rhombohedral Li$_{3}$MgZn$_{6}$Al$_{2}$ [R3m] | PBEsol (remark: doubtful) | ΔH$_{mix}$ relative to Mg$_{2}$Zn$_{3}$Al (R$\bar{3}$m) and Li$_{2}$Zn$_{3}$Al (R$\bar{3}$m): -15.25 meV per atom